First-principles data

Within PBE0, Ca5(BO3)3F [No. 8] (r2SCAN-optimized structure) is found to have a calculated band gap of 6.78 eV.